{"formula": "Co2FeMn", "sg": "P4/mmm, tetragonal", "xc": "DFT (r2SCAN)", "interband ε2 (3 eV)": 22, "interband ε2 (5 eV)": 6.7}
{"formula": "Ba2Mg3GaGe4", "sg": "P-4m2", "xc": "DFT (r2SCAN)", "interband ε2 (0.5 eV)": 14, "interband ε2 (0.75 eV)": 11, "interband ε2 (1 eV)": 11, "interband ε2 (1.25 eV)": 11, "interband ε2 (1.5 eV)": 10, "interband ε2 (2 eV)": 15}